First-principles data

## Cd$_{2}$ZnS$_{2}$Te [Cm]
GGA-PBEsol results
lowest zone-centre optic mode frequency (negative when imaginary): 41.36 cm⁻¹